Calculated properties

CsCl-type CsAu (Pm$\bar{3}$m, no. 221), +1.2% uniaxial strain along [001] | DFT-PBE (remark: doubtful) | average electron effective mass: 0.27 m_e
AlB$_2$N$_3$ (C2/m, no. 12) | r2SCAN+rVV10 (remark: doubtful: it includes the strain energy of another functional's geometry) | formation energy: -1.07 eV per atom